Computed values

| Formula | System | Theory | Remark | Result |
|---|---|---|---|---|
| a-In-Zn-O (cation ratio In:Zn = 2:1) | In atom (bonded to 5 O; to 6 O without the defect; 2.68 Å from the defect) at interstitial H (charge -1; as H on metal; nearest metals In at 1.8 Å, Zn at 2.2 Å, Zn at 2.5 Å, In at 2.7 Å and In at 3.0 Å) | LAK on r2SCAN geometries | such values missed their lab check, which had only other elements; a learned potential made the glass; usually not the lowest form at this charge; includes a lasting rearrangement of the glass | quadrupole coupling C_Q of ¹¹⁵In -164 MHz |
| amorphous In-Zn oxide (In:Zn = 1:5) | In atom (bonded to 5 O; to 6 O without the defect; 2.50 Å from the defect) at an O vacancy holding one H (charge +1; as H on metal; the missing O was bonded to 2 In and 1 Zn; nearest metals Zn at 2.0 Å, In at 2.1 Å, In at 2.5 Å, Zn at 2.8 Å and Zn at 3.2 Å) | r²SCAN | such values missed their lab check, which had only other elements; a learned potential made the glass | quadrupole coupling C_Q of ¹¹⁵In 213 MHz; field-gradient asymmetry η 0.55 |
| a-InGaZnO (In:Ga:Zn = 4:1:1) | In atom (bonded to 5 O; 3.20 Å from the defect) at an O vacancy holding one H (charge +1; as H on metal; the missing O was bonded to 3 In; nearest metals In at 2.1 Å, In at 2.2 Å, In at 2.2 Å, In at 3.0 Å and In at 3.5 Å) | HSE06 on r2SCAN geometries | such values missed their lab check, which had only other elements; a learned potential made the glass | quadrupole coupling C_Q of ¹¹⁵In 254 MHz |
| amorphous In-Ga-Zn oxide (In:Ga:Zn = 2:1:2) | In atom (bonded to 5 O; 3.33 Å from the defect) at an O vacancy (charge +2; the missing O was bonded to 2 In, 1 Ga and 1 Zn; nearest metals Zn at 2.0 Å, Ga at 2.5 Å, In at 2.6 Å, In at 2.7 Å and Ga at 2.8 Å) | HSE06 on r2SCAN geometries | such values missed their lab check, which had only other elements; a learned potential made the glass | quadrupole coupling C_Q of ¹¹⁵In 139 MHz |
| amorphous In-Ga-Zn oxide (In:Ga:Zn = 2:1:3) | In atom (bonded to 5 O at 2.10 to 2.28 Å), defect-free, quenched sample 4 | r2SCAN with semicore states | such values missed their lab check, which had only other elements; a learned potential made the glass | quadrupole coupling C_Q of ¹¹⁵In 303 MHz |
| a-In-Ga-O (cation ratio In:Ga = 1:1) | In atom (with a share of the trapped electrons; neighbours O at 2.11, 2.14, 2.28, 2.29 and 2.47 Å; nearest metal Ga at 2.69 Å; 2.0 Å from the defect) at an O vacancy holding one H (charge -1; as H on metal; the missing O was bonded to 3 In and 1 Ga; nearest metals Ga at 1.7 Å, In at 2.0 Å, In at 2.4 Å, In at 2.7 Å and In at 2.9 Å) | r²SCAN | such values missed their lab check, which had only other elements; a learned potential made the glass; the structure isn't a minimum in HSE06; it may ionize in a larger cell; metals trap two of the electrons, and in HSE06 such forms are almost never as stable as charge +1 | quadrupole coupling C_Q of ¹¹⁵In 299 MHz; field-gradient asymmetry η 0.60 |
| In2O3 with an amorphous structure | In atom (bonded to 6 O at 2.06 to 2.34 Å) (the higher in coupling of 2 such), melt-quench model no. 6, without defects | r2SCAN with semicore states | such values missed their lab check, which had only other elements; a learned potential made the glass | quadrupole coupling C_Q of ¹¹⁵In 203 MHz |
| amorphous In-Ga-Zn oxide (In:Ga:Zn = 3:1:1) | In atom (with a share of the trapped electrons; neighbours O at 2.08, 2.14, 2.23 and 2.28 Å; nearest metal In at 2.76 Å; 2.11 Å from the defect) at an O vacancy with one H 3.6 Å away (charge -1; as H on metal; the missing O was bonded to 2 In and 1 Zn; the metals nearest to the vacant site are In at 1.6 Å, In at 2.1 Å, In at 2.2 Å, Zn at 2.6 Å and Zn at 3.1 Å) | HSE06 on r2SCAN geometries | such values missed their lab check, which had only other elements; a learned potential made the glass; it may ionize in a larger cell; metals trap two of the electrons, and in HSE06 such forms are almost never as stable as charge +1 | quadrupole coupling C_Q of ¹¹⁵In -260 MHz; field-gradient asymmetry η 0.06 |